Computed values

Compound; Symmetry; System; Method; Result
PbSi₅; P3m1; -; LDA+SOC; density of states within about 0.4 eV of the Fermi level 0.153 states/eV per atom
Ag; C2/m; -; revPBE; density of states within about 0.4 eV of the Fermi level 0.267 states/eV per atom
MgPtHgSi; P6₃mc; -; LDA; density of states within about 0.4 eV of the Fermi level 0.351 states/eV per atom
MoW2Al; Imm2; -; PBE; "density of states within about 0.4 eV of the Fermi level 0.641 states/eV per atom; energy of mixing from Mo3Al and W3Al in the Immm structure 6.116 meV/atom"
C15 TaCo₂; -; palladium replacing cobalt, sublattice concentration 1/16; LDA; "density of states within about 0.4 eV of the Fermi level 1.462 states/eV per atom; spin polarisation near the Fermi level -4.02 %; net spin moment of the cell 1.929 μB; largest spin moment on one atom 0.143 μB"
WMo₃N₄; Cm; vanadium replacing tungsten (site 1 of 2), sublattice concentration 1/4; r2SCAN; density of states within about 0.4 eV of the Fermi level 0.385 states/eV per atom
InAlAsSb; R3m; -; PBE+D3(BJ); density of states within about 0.4 eV of the Fermi level 0.443 states/eV per atom
NiCu₂Li; P4/mmm; magnesium replacing lithium, sublattice concentration 1/8; PBEsol; density of states within about 0.4 eV of the Fermi level 0.431 states/eV per atom